First-principles data

Formula  Symmetry  System  Theory  Remark  Result
BeSnSb2 (beryllium tin antimonide)  -  thin (110)-oriented layer, approximately 11 Å thick, indexed in the ordered unit cell, with As on the outermost Sb sites  HISS  -  electron affinity 4.6 eV
TaSn2SSe5  P3m1  Pb substituting for Sn (next to 6 Se), 1 in 8  optB88-vdW  doubtful: it includes the strain energy of another functional's geometry  substitution energy 0.8 eV
MoGeSi  P4/mmm, no. 123  (110) surface, slab thickness = 9.2 Å  LDA  doubtful: it includes the strain energy of another functional's geometry  specific surface energy 2.3 J/m^2
Fe3Al2B2 (iron aluminum boride)  Cmmm, no. 65  (100) surface, slab thickness = 5.8 Å  PBEsol  -  DOS within ~0.2 eV of E_F 0.659 states/eV per atom; spin polarization P close to the Fermi level -19.61 %; highest spin magnetic moment among all atomic sites 2.684 μB
MgCdZn4O6 (magnesium cadmium zinc oxide)  P3, no. 143  neutral Cd interstitial, supercell size: 36 atoms, reference: pure elements  PBEsol  -  E_f 3.7 eV
Mg2GeSi2O8  C2/m, no. 12  neutral Ge antisite on the Mg site, supercell size: 26 atoms  PBEsol+D3  -  theoretical maximum bandgap in the neighbourhood of the Fermi energy 1.681 eV; theoretical highest occupied to lowest unoccupied eigenvalue gap 1.681 eV
Li2O (lithium oxide)  P4_2/mnm, no. 136  N atom occupying an O lattice site, 1 out of 8  HSE06  -  a 4.334 Å; c-axis length 3.037 Å; ⟨d⟩ from the doped site to its 6 NNs 1.981 Å; relative change in volume per atom 2.458 %
Ba2ZnSn intermetallic  P2_1/m, no. 11  (010) surface, slab thickness = 12.0 Å  HSE06  -  theoretical direct gap E_g,dir 0.273 eV
VRuTe3 (vanadium ruthenium telluride)  R-3, no. 148  -  r2SCAN  -  theoretical E_gap 0.0 eV
Co3Ni2O8 (cobalt nickel oxide)  C2/m, no. 12  (100) surface, slab thickness = 13.3 Å  r2SCAN  -  DOS within ~0.2 eV of E_F 0.329 states/eV per atom; spin polarization P close to the Fermi level 52.10 %; highest spin magnetic moment among all atomic sites 1.449 μB
InBi intermetallic  P4/nmm, no. 129  P atom occupying a Bi lattice site, 1 out of 16  PBEsol  -  substitution energy 0.5 eV
La3CuAl3Si2  P31m  Ga substituting for Si, 1 in 6  r²SCAN+SOC  -  DOS within ~0.4 eV of E_F 0.453 states/eV per atom
Ca4Au3Sb  I4/mmm  neutral Au vacancy (14-fold site), 32-atom cell  HSEsol  doubtful  DOS within ~0.4 eV of E_F 0.408 states/eV per atom
ordered AlAs0.25Sb0.75  I-42m, no. 121  -  r2SCAN  -  Debye temperature from elastic constants 319.5 K
Nb3VCr2Co2 intermetallic  I4mm, no. 107  -  r2SCAN  doubtful: a missing or small moment may come from starting with too little spin, or none  mean atomic volume 14 Å3/atom
Y8SnSb3Te4  R-3m, no. 166  -  MACE-MPA-0 (machine-learned potential)  -  bulk modulus B_0 55 GPa
ScRhPt2 intermetallic  P4/mmm, no. 123  Hf atom occupying a Sc lattice site, 1 out of 8  SOGGA  -  substitution energy -0.6 eV
K2HN3C3O3  Cmcm  neutral H interstitial, 24-atom cell, from the pure elements  PBEsol  -  E_f 1.8 eV
Pt2Au2Cu3  P-1  neutral Pt-on-Au antisite, 28-atom cell  r2SCAN  -  DOS within ~0.4 eV of E_F 0.442 states/eV per atom
Cu2ZnSnSe4 (copper zinc tin selenide)  I-42m, no. 121  Si atom occupying a Sn lattice site, 1 out of 4  MACE-MPA-0 (machine-learned potential)  -  substitution energy 0.1 eV
Cu2HgSiS4  Pmn2_1, no. 31  Mn atom occupying a Hg lattice site, 1 out of 4  MACE-MPA-0 (machine-learned potential)  -  substitution energy -1.0 eV
Ba4Mg4Bi2SbAsH4  Pm, no. 6  -  PBEsol  -  shear modulus (VRH average) 23.06 GPa; VRH Young's modulus 56.31 GPa; highest phonon frequency at q = 0 for the cell used in the calculation 837.3 cm-1; energy of mixing ΔE_mix (reference states: Ba2Mg2BiSbH2 and Ba2Mg2BiAsH2, both in space group P21/m) 2.250 meV per atom; Hill-averaged Poisson ratio 0.221; longitudinal wave speed c_L in a polycrystal 3.450 km/s
HfZrZn2  P4/mmm  -  HSE06  -  theoretical highest occupied to lowest unoccupied eigenvalue gap 0.000 eV
Ag2SnSiTe4  Fmm2, no. 42  neutral vacant Sn site, supercell size: 32 atoms  r2SCAN  -  mean outward relaxation of the nearest neighbours around the defect -0.136 Å; maximum atomic displacement in the host lattice 0.241 Å